SevenNet-l3i5 (machine-learned potential) gives rhombohedral ordered Na$_{0.6}$K$_{0.4}$F (R$\bar{3}$m) an atomic volume of 16 Å3/atom.